DFT results

We ran HSE06 on trigonal ScGe$_{2}$SbTe$_{5}$ [P3m1] and found that its calculated minimum direct band gap is 0.663 eV.
We ran HSE06@PBE on MgCd4ZnS6 [P3m1] (+1.2% biaxial strain in the (10-10) plane) and found that its calculated minimum direct band gap is 2.219 eV.
We ran HSE06@PBE on monoclinic GeSi$_{5}$N$_{8}$ [Pm] (-3% biaxial strain in (001), no Poisson relaxation) and found that its calculated minimum direct band gap is 6.169 eV.
We ran PBE0@PBE on InGa5N6 [Cm] (+1% biaxial strain in the (001) plane) and found that its calculated minimum direct band gap is 3.034 eV.